DFT results

Crystal  Space group  Case  Method  Remark  Result  experiment
clinopyroxene MgGeO3  C2/c  -  an optimally tuned hybrid (PBE-based, with a spin-orbit correction)  -  computed optimally tuned hybrid-functional separation between the lowest direct gap and the fundamental gap 0.13 eV  -
Cu2MgIn2S5  C2221  (501) surface  r²SCAN  -  surface energy 0.59 J m⁻²  -
LiNb2B6  P6/mmm  -  r²SCAN+rVV10  -  rigidity modulus 229 GPa; Young's modulus E 524 GPa  -
BaMg2O3  Immm  -  r²SCAN with the gap of HSE06, with independent particles  -  largest principal refractive index in the long-wavelength limit 1.84; WDD single-effective-oscillator energy Eo 10.2 eV  -
Hf3AlC  Cmcm  -  r²SCAN with the coupling to phonons  -  r2SCAN Sommerfeld coefficient 7.73 mJ/(mol K²)  -
CaGa2Te4  I422  -  r²SCAN+rVV10  -  volumetric mass density 5.30 g/cm3; energy relative to competing phases 40 meV/atom; atomization energy per atom 3.40 eV atom⁻¹  -
Ag3SbTe4  C2/m  -  r²SCAN+rVV10  -  volumetric mass density 7.58 g/cm3; energy relative to competing phases 22 meV/atom; atomization energy per atom 2.86 eV atom⁻¹; total DOS at the Fermi energy 0.40 per eV per atom  -
Pd2Ge(112) surface  I4/mmm  -  r²SCAN  -  work function φ 4.72 eV  -
Sr4NiZn3  Pm  wavelength: 555, thickness: 200  r²SCAN  -  yellowness (b*) 4; chroma √(a*² + b*²) 4; solar absorption efficiency of a flat surface 34 %; visible light transmittance of a film 200 nm thick 0.00 %; width of the photon-energy interval showing hyperbolic behaviour 0.00 eV; variation of reflectance R with polarisation at 555 nm 24 points  -
Ta8Mo  I4/mmm  -  Ziman's formula (on r²SCAN's electron-phonon coupling, with PBEsol's spin-orbit correction)  -  temperature coefficient of the phonon-limited resistivity at 300 K (r2SCAN, with any spin-orbit correction) 0.351 % per K  -
alpha-LuAlB4  -  -  r²SCAN  -  computed bandgap 0.00 eV  -
Ti2BC  Cmcm  -  linear response in r²SCAN  -  EPC constant λ 0.34  -
TlBrCl  Fmm2  -  HSEsol  without LO-TO splitting  highest Γ-point phonon frequency 284 cm⁻¹  -
BeCdGe2Sb4  I-4  (110) surface  r²SCAN  -  surface energy 0.57 J m⁻²  -
Ti8C4N3(20-1) surface  C2/m  -  r²SCAN  -  surface energy 1.77 J m⁻²  -
Cu2BeGeSe4  I-4  -  r²SCAN, at 300 K with vibrations  -  vibrationally corrected r²SCAN volume at 300 K 20.49 Å³ per atom  -
Zn3Mn9O16  P-4m2  -  r²SCAN  the magnetic order is undecided  highest magnetic moment on any atom 3.91 μ_B; magnetisation μ0M 0.19 T; energy gain of the FM state over the most stable alternative spin configuration -73 meV per magnetic atom  -
Pr3Cu4Si4(121) surface  Immm  -  r²SCAN  -  surface energy 1.22 J m⁻²  -
Zn4TeSe3  R3m  -  Boltzmann equation in r²SCAN+rVV10  -  fraction of the phonon thermal conductivity carried by interband tunneling at 300 K (r2SCAN BTE) 1.60 %; anisotropy factor κ_lat(max)/κ_lat(min) at T = 300 K from the BTE with the r2SCAN meta-GGA 1.28; r2SCAN BTE phonon thermal conductivity κph in the direction of poorest heat conduction at 300 K 10.22 W m⁻¹ K⁻¹; r2SCAN BTE mode-averaged phonon linewidth normalized by frequency at 300 K 1.01 %; κl,avg (300 K, phonon BTE, r2SCAN) 12.13 W m⁻¹ K⁻¹  -
Ba2SrCoV2F14  C2/c  -  Boltzmann equation in r²SCAN+U  -  relative contribution of phonon coherences to the lattice thermal conductivity at 300 K (BTE, r2SCAN+U) 48.81 %; average frequency-normalised phonon broadening at 300 K at the r2SCAN+U level 5.4 %  -
Na2ZnPtO4  P2/c  temperature: 600, bands: hse06, carriers: holes, doping: 19  r²SCAN's bands fitted to HSE06's (with spin-orbit coupling)  -  HSE06+SOC band gap of the bands used 3.65 eV  -
Si2BP  I-42d  temperature: 900, bands: hse06, carriers: electrons, doping: 19  strained cells' levels (r²SCAN, without spin-orbit coupling)  -  deformation potential constant E1 for electrons 3.1 eV  -
NdNiCl  P-3m1  -  r²SCAN+rVV10  -  volumetric mass density 5.61 g/cm3; energy relative to competing phases 28 meV/atom  -
cubic GaP  -  -  fully quasi-harmonic phonons in HSE06 (with r²SCAN's k-mesh correction)  -  mean linear thermal expansivity at T = 300 K from fully quasi-harmonic HSE06 phonons 5.0 ppm/K  linear thermal expansion coefficient = 4.6 10⁻⁶/K (300 K)
K2LiAlAs2  Ibam  -  Boltzmann equation in r²SCAN+rVV10  -  fraction of the phonon thermal conductivity carried by interband tunneling at 300 K (r2SCAN BTE) 4.00 %; anisotropy factor κ_lat(max)/κ_lat(min) at T = 300 K from the BTE with the r2SCAN meta-GGA 2.87; r2SCAN BTE phonon thermal conductivity κph in the direction of poorest heat conduction at 300 K 1.79 W m⁻¹ K⁻¹; r2SCAN BTE mode-averaged phonon linewidth normalized by frequency at 300 K 1.30 %; isotropically averaged lattice contribution to the thermal conductivity at 300 K (vdW-corrected r2SCAN) 3.62 W m⁻¹ K⁻¹  -
SrTi(AsO4)2(101) surface  C2/m  -  r²SCAN  -  VBM depth below vacuum 7.53 eV  -
Ca3Ni2Sn7  Cmmm  -  r²SCAN+rVV10  -  rigidity modulus 24 GPa; Young's modulus E 64 GPa  -
PbZrO4  P2/c  -  r²SCAN+rVV10  -  rigidity modulus 59 GPa; Young's modulus E 156 GPa  -
eta6-Cu5Sn4  C2  -  r²SCAN  -  rigidity modulus 43 GPa; Young's modulus E 113 GPa  -
Al2AsP  R3m  -  derived from AMSET without the carriers' screening of phonons (r²SCAN's bands fitted to HSE06's, with spin-orbit coupling), and from the phonons' Boltzmann equation (r²SCAN)  -  figure of merit zT at 600 K and optimal electron doping, with κl scaled from its 300 K value 0.0485  -
Fe2Ni9Sb(10-10) surface  P-3m1  -  r²SCAN  -  work function φ 4.60 eV  -
BiScSe  P4/nmm  -  r²SCAN  -  bulk modulus B 53 GPa  -